First-principles data

HSE12s gives Cr3 Mo1 Nb2 [R$\bar{3}$m] an average volume per atom of 14.3 A^3/atom.

GGA-PBEsol predicts that a neutral vacant O site ($\mathrm{Va_{O}}$) (site 6 of 8) in ordered Mg$_{0.5}$Cd$_{0.25}$Zn$_{0.25}$O [Pm] (pure-element reservoirs, 64-atom supercell) has an E$_f$ of 4.36 eV.